{"compound": "WMo2S5Te", "space_group": "P3m1", "system": "neutral W-on-Mo antisite (next to 3 S and 3 Te), 36-atom cell, from the pure elements", "method": "SG4", "remark": "doubtful: it includes the strain energy of another functional's geometry", "formation energy [eV]": 0.41}
{"compound": "Zn3HgMgTe5", "space_group": "Cm, #8", "system": "neutral Mg_Zn (site 3 of 3), 30-atom cell, from the pure elements", "method": "PET-OMAD-S (machine-learned potential)", "formation energy [eV]": -0.82}
{"compound": "ordered Ta0.875Nb0.125N", "space_group": "C2, #5", "system": "O_N (site 4 of 4), 1 in 24", "method": "r2SCAN", "calculated gap between filled and empty levels [eV]": 0.000}
{"compound": "ZnAgAuPt (110)", "space_group": "P4mm, #99", "system": "6.1 Å film", "method": "r²SCAN+SOC", "density of states within about 0.2 eV of the Fermi level [states/eV per atom]": 0.388}
{"compound": "Al4Cu3PdLa2", "space_group": "P-4m2, #115", "system": "Sn_Al (site 1 of 3), 1 in 16", "method": "r²SCAN+SOC", "density of states within about 0.4 eV of the Fermi level [states/eV per atom]": 0.593}
{"compound": "KGaCr2O8", "space_group": "C2/m", "system": "neutral O vacancy (site 1 of 3), 36-atom cell", "method": "HISS", "remark": "doubtful", "calculated widest gap near the Fermi level [eV]": 2.838}
{"compound": "SrRh4P3", "space_group": "P4/mmm", "system": "S substituting for P (4-fold site), 1 in 12", "method": "vdW-DF3-opt1", "substitution energy [eV]": 0.19}
{"compound": "Au5Cu", "space_group": "Amm2", "system": "(010) surface, 5.7 Å film", "method": "r2SCAN", "work function [eV]": 5.20}
{"compound": "Cd8S3O2SeTe2", "space_group": "Pmm2, #25", "method": "HSE06", "calculated band gap [eV]": 0.00}
{"compound": "Cd2Mg2KAs3", "space_group": "R-3m, #166", "system": "neutral Ar_i, 32-atom cell, from the pure elements", "method": "AM05", "remark": "doubtful: it includes the strain energy of another functional's geometry", "formation energy [eV]": 2.20}
{"compound": "Al5Mn", "space_group": "P2_1/m, #11", "system": "neutral Al_i, 36-atom cell", "method": "PBEsol", "density of states within about 0.4 eV of the Fermi level [states/eV per atom]": 0.491}
{"compound": "MgZnS2", "space_group": "P3m1", "system": "Au substituting for Mg, 1 in 9", "method": "r2SCAN", "lattice constant a [Å]": 3.889, "lattice constant c [Å]": 6.436, "mean distance from the doped site to its 4 nearest neighbours [Å]": 2.467, "change in volume per atom [%]": -0.044}
{"compound": "ordered K0.4Li0.6Br", "space_group": "C2/m, #12", "system": "neutral V_Br (site 2 of 3), 30-atom cell", "method": "HSE06", "calculated widest gap near the Fermi level [eV]": 3.874, "calculated gap between filled and empty levels [eV]": 1.044, "net spin moment of the cell [μB]": 1, "largest spin moment on one atom [μB]": 0.058}
{"compound": "NiBi2O6", "space_group": "P42/mnm", "system": "(001) surface, 4.9 Å film", "method": "r2SCAN", "calculated band gap [eV]": 0.00}
{"compound": "NbTa10", "space_group": "C2/m, #12", "method": "HSE12s", "density of states within about 0.4 eV of the Fermi level [states/eV per atom]": 1.135}
{"compound": "Cd2BeSeTe2 (010)", "space_group": "Imm2, #44", "system": "8.5 Å film", "method": "WC", "remark": "doubtful: it includes the strain energy of another functional's geometry", "surface energy [J/m2]": 0.32}
{"compound": "InGaAl10N10As2", "space_group": "P1", "method": "r2SCAN", "density of states within about 0.4 eV of the Fermi level [states/eV per atom]": 0.031, "energy of mixing from GaAl5N5As and InAl5N5As in the Cm structure [meV/atom]": -0.106}
{"compound": "Ir2CoAl", "space_group": "P3m1", "method": "r2SCAN", "remark": "doubtful", "lowest optical phonon at the zone centre (negative if imaginary) [cm⁻¹]": 77.42}
{"compound": "ZnO2 (110)", "space_group": "Pa-3, #205", "system": "5.2 Å film", "method": "r2SCAN", "surface energy [J/m2]": 1.52}
{"compound": "MnMg3N3", "space_group": "P3, #143", "system": "neutral Mg_Mn, 42-atom cell, from the pure elements", "method": "r2SCAN", "remark": "doubtful: it includes the strain energy of another functional's geometry", "formation energy [eV]": 1.39}
{"compound": "Au", "space_group": "R-3m, #166", "method": "PBEsol+D3(BJ)", "density of states within about 0.2 eV of the Fermi level [states/eV per atom]": 0.299, "mean Fermi velocity [10⁵ m/s]": 12.60}
{"compound": "VB2F8", "space_group": "C2/m, #12", "method": "LDA+U", "largest spin moment on one atom [μB]": 2.657}
{"compound": "Ni2Co5Ge4", "space_group": "P3m1, #156", "system": "neutral Co_Ni (14-fold site), 33-atom cell, from the pure elements", "method": "SevenNet-l3i5 (machine-learned potential)", "formation energy [eV]": 0.33}
{"compound": "Hf4IrZn3", "space_group": "Pmmm", "system": "neutral Hf vacancy (next to 6 Hf, 4 Ir and 4 Zn), 32-atom cell", "method": "HSE06", "density of states within about 0.4 eV of the Fermi level [states/eV per atom]": 0.370}